First-principles data

At the LDA (VWN) level, PtTe5 (Cmmm, no. 65) (at 4.5 GPa) shows a calculated band gap of 0.00 eV.
At the HSE06 hybrid DFT level, CrTiSi3C5 (P3m1, no. 156) (-0.5% biaxial strain in the (0001) plane) shows a calculated band gap of 0.86 eV.
At the BEEF-vdW level, BaPt2As (I-42d, no. 122) (at 1 GPa) shows a calculated band gap of 0.00 eV.
At the HSE06 hybrid DFT level, K3RbAg2Sb2 (Pm) shows a calculated band gap of 1.67 eV.
At the WC level, Ba3Mg2Cu2As4 (P-3m1, no. 164) shows a calculated band gap of 0.26 eV.
According to HSE06 hybrid DFT, TaInS2 (P-6m2, no. 187) (+2.4% uniaxial strain along [0001], other dimensions held) has a calculated band gap of 0.00 eV.
According to HSE06 hybrid DFT, AgAlSe2 (P-4m2, no. 115) (+1.5% biaxial strain in the (001) plane, other dimensions held) has a calculated band gap of 1.73 eV. Experimentally, unstrained AgAlSe2 (chalcopyrite, I-42d) has a band gap of 2.55 eV.
At the r2SCAN+SOC level, ScTi3Ag4 (I4mm, no. 107) shows a calculated band gap of 0.00 eV.
According to AK13, Ba2ZnTe2F2 (P-4m2) (+1.12% shear strain between [001] and [100]) has a calculated band gap of 2.57 eV.
At the HSE06 hybrid DFT level, ScRh2Ni (P4/mmm, no. 123) (on the lattice of ScRh2Pt) shows a calculated band gap of 0.00 eV.
According to HSE06 hybrid DFT, MgScInSi (Pmmm, no. 47) (on the lattice of MgScInAl) has a calculated band gap of 0.00 eV.
According to vdW-DF-C09, Fe3CoSn8 (P422, no. 89) (remark: not the ground state) has a calculated band gap of 0.00 eV.